Simulation summary

With RPBE//r2SCAN+rVV10, we obtain for the reaction SiH3(g) + Cl* → SiH3Cl(g) (abstraction by a radical) at a surface Si atom on Cl-terminated Si(001)-(2×1) (surface cell area 2.36 nm²) (remark: not checked against measurements) an adsorption energy before reaction (negative if bound) of 0.06 eV, a reaction energy (from the separated reactants to the separated products) of -0.71 eV, a reaction energy (from the separated reactants to the adsorbed products, before desorption) of -0.58 eV and a desorption energy of the gaseous product of -0.12 eV.
Calculations on the etch step (*O)2Si(OH)2 + H2O(g) → (*O)Si(OH)3 + *OH (H2O breaking the Si-O back bond; once the site has reacted with 1 H2O) on a-SiO₂ (4.1 OH/nm²) (surface Si with pre-reaction bonds to O of 1.61, 1.63, 1.63 and 1.63 Å, of which the 1.63 Å one breaks, lateral cell area 1.45 nm²) with r2SCAN+rVV10 (remark: not checked against measurements; one patch of a glass that a learned potential made; one site of one small amorphous model; the surface is metastable, as it has a lower form) yield an adsorption energy before reaction (negative if bound) of -0.76 eV, a reaction energy (from the separated reactants to the product) of -0.26 eV and a reaction energy (from the separated reactants to the product, at the best site found) of -0.39 eV.